Simulation summary

Q: What does DFT-PBEsol give for VWGeSi3 (space group Amm2)?
A: The D(E) averaged from about 0.2 eV below to about 0.2 eV above E_F is 0.337 states/eV per atom.

Q: What does GFN1-xTB (tight binding) give for SnGe (space group R-3m) (-1.5% biaxial strain in the (11-20) plane)?
A: The V/N is 28 A^3/atom.